Computed values

Mg2(CH2O2N)(BO3) (Ama2) by r²SCAN => high-frequency dielectric constant 2.10
Ge2Te3 (C2/c) by HSE06 => theoretical VBM–CBM gap 0.8 eV